First-principles data

Q: What does PBEsol on HSE06 geometries give for Si on C's site next to Ti on Si's site in 4H-SiC in P63mc (4H polytype, charge +3, spin 1/2, on the quasi-cubic site of C and the quasi-cubic site of Si, about Cs symmetry, nucleus: Ti with 2 Si at 2.25 to 2.29 Å and 4 C at 2.33 to 2.63 Å, part of the defect and with the most spin) (remark: the ground state is unsure)?
A: The net spin on the atom (in its Voronoi cell) is 0.522 electrons.

Q: What does r2SCAN on HSE06 geometries give for an In–Nb defect pair (InHf–NbHf) in monoclinic hafnia in No. 14 (charge -1, spin 1/2, about C1 symmetry, nucleus: O with 1 Nb at 1.94 Å, 1 Hf at 2.10 Å and 1 In at 2.13 Å, 1.94 Å from the atom with the most spin)?
A: The net spin on the atom (in its Voronoi cell) is 0.025 electrons.